r²SCAN run on TaNbP2 [Pc], (010) surface, 4.7 Å film (remark: doubtful: it includes the strain energy of another functional's geometry) finished: γ_surf = 2.11 J m-2
LDA run on CoCuP2Y [I-4m2, tetragonal], (100) surface, t_film = 7.7 Å (remark: doubtful: it includes the strain energy of another functional's geometry) finished: γ_surf = 1.77 J m-2
r²SCAN run on A-type Gd2O3, (0001) surface, t_film = 17.5 Å (remark: doubtful: it includes the strain energy of another functional's geometry) finished: γ_surf = 0.87 J m-2
LDA run on B20-type GeMn, (001) surface, t_film = 9.4 Å (remark: doubtful: it includes the strain energy of another functional's geometry) finished: γ_surf = 1.88 J m-2
MACE-MPA-0+D3(BJ) (machine-learned potential) run on hexagonal Li3Sb, (0001) surface, t_film = 4.2 Å finished: γ_surf = 0.66 J m-2
PW91 run on MnP-type PtSi, (100) surface, t_film = 11.1 Å (remark: doubtful: it includes the strain energy of another functional's geometry) finished: γ_surf = 1.38 J m-2
rigid-ion Morse (force field) run on Mg3O5Zn2 [C2/m, monoclinic], (100) surface, t_film = 17.5 Å finished: γ_surf = 2.77 J m-2
GGA-PBE run on CaCu2Si2 [I4/mmm, tetragonal], (100) surface, t_film = 8.1 Å finished: γ_surf = 1.20 J m-2